Calculated properties

Sr4PN3 [No. 8]; r2SCAN+SOC; computed band-gap energy: 0.00 eV
TaNi2Al [No. 123]; PET-OMat-S (machine-learned potential); second-order elastic constant C44: 119.9 GPa; Poisson's ratio (Voigt–Reuss–Hill average): 0.315; longitudinal wave velocity of the polycrystalline aggregate: 5.229 km s⁻¹; transverse acoustic velocity v_T in polycrystalline form: 2.715 km s⁻¹; Θ_D (elastic): 383.5 K [lab value: TaNi2Al (Heusler, Fm-3m): Debye temperature = 299 K]
NiSi2 [Fm-3m], +2% biaxial strain in the (001) plane; HSE06 hybrid DFT; lowest zone-center optical phonon frequency (negative if imaginary): 301.8 cm-1
RuGaGe [F-43m]; DFT (PBEsol); E_form: -0.08 eV per atom